Computed values

Within r2SCAN+rVV10 with HSE06 band edges, a vanadium atom occupying a molybdenum lattice site in 2H-moly disulfide (under the most favourable growth conditions for the dopant, Δμ_V = -3.09 eV and Δμ_Mo = -2.86 eV relative to the elemental phases) (remark: not checked against measurements) is found to have a formation energy E_f of the defect with charge -1 for a Fermi level at the top of the valence band of 0.46 eV and a defect formation energy at mid-gap of -0.28 eV.
Fe on In's site in InAl7N8 (Cm) (an ordered alloy, with chemical potentials relative to the elements of -0.05 eV for Fe and 0 eV for In) was studied in r2SCAN with HSE06 band edges (remark: not checked against measurements), where its formation energy E_f of the defect with charge +2 for a Fermi level at the top of the valence band equals -1.41 eV, its formation energy E_f of the defect with charge +1 for a Fermi level at the top of the valence band equals -1.04 eV, its formation energy E_f of the defect with charge 0 for a Fermi level at the top of the valence band equals -0.16 eV, its formation energy E_f of the defect with charge -1 for a Fermi level at the top of the valence band equals 3.53 eV and its defect formation energy at mid-gap equals -0.16 eV.
Within r2SCAN with HSE06 band edges, an antimony atom occupying a phosphorus lattice site in 3C-gallium monophosphide (under the most favourable growth conditions for the dopant, Δμ_Sb = 0 eV and Δμ_P = -0.58 eV relative to the elemental phases) (remark: the defect may not keep this charge in a larger cell; not checked against measurements) is found to have a formation energy E_f of the defect with charge +2 for a Fermi level at the top of the valence band of 0.99 eV and a formation energy E_f of the defect with charge +1 for a Fermi level at the top of the valence band of 0.67 eV.
Within r2SCAN with HSE06 band edges, a tantalum atom occupying a scandium lattice site in ScAl7N8 (Cm) (ordered phase of the alloy, optimal growth conditions for incorporation, chemical potentials of -0.43 eV (Ta) and -1.46 eV (Sc) relative to their elemental references) (remark: the host itself is unstable; the chemical potentials are unsure; not checked against measurements) is found to have a formation energy E_f of the defect with charge +2 for a Fermi level at the top of the valence band of -4.64 eV, a formation energy E_f of the defect with charge +1 for a Fermi level at the top of the valence band of -0.91 eV, a formation energy E_f of the defect with charge 0 for a Fermi level at the top of the valence band of 3.42 eV, a formation energy E_f of the defect with charge -1 for a Fermi level at the top of the valence band of 8.52 eV, a formation energy E_f of the defect with charge -2 for a Fermi level at the top of the valence band of 14.12 eV and a defect formation energy at mid-gap of 0.71 eV.